{"compound": "V₃CsBr₁₂", "space_group": "R3c, No. 161", "method": "r2SCAN+U+rVV10", "volume [Å³/atom]": 44}
{"compound": "Ga₂In₃F₉", "space_group": "R3̄c, No. 167", "method": "r²SCAN", "mean atoms-in-molecules (AIM) charge on In [e]": 0.95, "mean atoms-in-molecules (AIM) charge on Ga [e]": 2.16, "mean atoms-in-molecules (AIM) charge on F [e]": -0.80}
{"compound": "Al₈ScLa₃", "space_group": "P3m1, No. 156", "method": "r²SCAN", "V_zz at the Sc nucleus [×10²¹ V/m²]": -0.29, "η_Q(Sc)": 0.00, "modulus of the scandium nuclear quadrupole coupling e²Qq/h [MHz]": 1.53, "frequency of the uppermost Sc NQR line [MHz]": 0.329}
{"compound": "InZn₅Rh₆", "space_group": "Immm, No. 71", "method": "r²SCAN", "ω_p [eV]": 6.15, "Fermi velocity v_F (rms) [×10⁵ m/s]": 7.01, "ρλ [×10⁻¹⁶ Ω m²]": 9.50, "min. plasma freq. [eV]": 6.00, "largest principal plasma frequency [eV]": 6.36, "figure of merit ρλ along the optimal transport axis [×10⁻¹⁶ Ω m²]": 9.00}